{"formula": "cubic AlVCo2(211) surface", "sg": "Fm-3m", "xc": "r²SCAN", "WF [eV]": 4.12}
{"formula": "cubic magnesium dichromate (MgCr2O7)", "sg": "Pa-3", "xc": "HSE06", "calculated band-gap energy [eV]": 3.78}